Calculations on one impact of a neutral 8 eV He atom on clean W(100) (incident along the normal, on a line that passes 1.45 Å from W at the top and 1.70 Å from W at the top, slab at 0 K, at the moment of the greatest force on the projectile) with RPBE on r2SCAN geometries (remark: not checked against measurements; one trajectory, not a mean) yield an E_pot − E_pot(slab at rest, projectile at ∞) of 6.70 eV.
Calculations on one impact of a neutral 14.3 eV Xe atom on clean Pt(111) (incident angle 45° (0° = normal), undeflected path 1.69 Å from one Pt and 0.41 Å from a second, both in the topmost layer, sample at 0 K, frame with the highest force on the projectile) with r2SCAN meta-GGA (remark: not checked against measurements; one trajectory, not a mean) yield an E_pot − E_pot(slab at rest, projectile at ∞) of 3.75 eV.
With r2SCAN meta-GGA, we obtain for one impact of a neutral 35 eV Ar atom on Si(100)-(2×1), with one Cl on each dimer atom (incident along the normal, aimed at a point 0.1 Å from the highest Si atom, on a line that passes 0.75 Å from Cl 1.9 Å above the top and 0.10 Å from Si at the top, slab at 0 K, at the moment of the greatest force on the projectile) (remark: not checked against measurements; one trajectory, not a mean) an E_pot − E_pot(slab at rest, projectile at ∞) of 14.34 eV.